Simulation summary

Calculations on tetragonal MgRuSi (space group I4mm, #107) with DFT (r2SCAN) yield a plasma frequency of 1.28 eV, a rms Fermi velocity of 3.20 ×10⁵ m/s, a resistivity times mean free path of 117 ×10⁻¹⁶ Ω m², a lowest plasma frequency of 1.14 eV, a highest plasma frequency of 1.53 eV and a resistivity times mean free path along best axis of 95.9 ×10⁻¹⁶ Ω m².

Calculations on Y6PdCu5 (space group Cmmm) with DFT (r2SCAN) yield a plasma frequency of 4.45 eV, a rms Fermi velocity of 5.26 ×10⁵ m/s, a resistivity times mean free path of 13.8 ×10⁻¹⁶ Ω m², a lowest plasma frequency of 4.34 eV, a highest plasma frequency of 4.63 eV and a resistivity times mean free path along best axis of 12.7 ×10⁻¹⁶ Ω m².

Calculations on rhombohedral Ta2CrCo3 (space group R-3m, #166) with DFT (r2SCAN) yield a plasma frequency of 2.70 eV, a rms Fermi velocity of 2.14 ×10⁵ m/s, a resistivity times mean free path of 16.6 ×10⁻¹⁶ Ω m², a lowest plasma frequency of 2.60 eV, a highest plasma frequency of 2.87 eV and a resistivity times mean free path along best axis of 15.0 ×10⁻¹⁶ Ω m².

Calculations on Ba2Mg6Zn (space group C2/m) with DFT (r2SCAN) yield a plasma frequency of 3.45 eV, a rms Fermi velocity of 4.58 ×10⁵ m/s, a resistivity times mean free path of 20.4 ×10⁻¹⁶ Ω m², a lowest plasma frequency of 3.29 eV, a highest plasma frequency of 3.53 eV and a resistivity times mean free path along best axis of 19.2 ×10⁻¹⁶ Ω m².

With DFT (r2SCAN), we obtain for CuMo3S4 (space group P-1) a plasma frequency of 1.75 eV, a rms Fermi velocity of 1.81 ×10⁵ m/s, a resistivity times mean free path of 31.0 ×10⁻¹⁶ Ω m², a lowest plasma frequency of 1.58 eV, a highest plasma frequency of 1.85 eV and a resistivity times mean free path along best axis of 27.9 ×10⁻¹⁶ Ω m².

Calculations on BaYSe2 (space group R-3m) with r2SCAN+rVV10 yield a plasma frequency of 4.21 eV, a rms Fermi velocity of 7.06 ×10⁵ m/s, a resistivity times mean free path of 20.3 ×10⁻¹⁶ Ω m², a lowest plasma frequency of 4.11 eV, a highest plasma frequency of 4.26 eV and a resistivity times mean free path along best axis of 19.8 ×10⁻¹⁶ Ω m².

With DFT (r2SCAN), we obtain for tetragonal Nb5Ge2Sb (space group I4/mcm, #140) a plasma frequency of 4.17 eV, a rms Fermi velocity of 4.84 ×10⁵ m/s, a resistivity times mean free path of 14.3 ×10⁻¹⁶ Ω m², a lowest plasma frequency of 3.96 eV, a highest plasma frequency of 4.55 eV and a resistivity times mean free path along best axis of 12.3 ×10⁻¹⁶ Ω m².

With r2SCAN+rVV10, we obtain for monoclinic Tl3Pb2CeTe6 (space group C2/m, #12) a plasma frequency of 1.62 eV, a rms Fermi velocity of 2.36 ×10⁵ m/s, a resistivity times mean free path of 47.5 ×10⁻¹⁶ Ω m², a lowest plasma frequency of 1.29 eV, a highest plasma frequency of 1.83 eV and a resistivity times mean free path along best axis of 37.1 ×10⁻¹⁶ Ω m².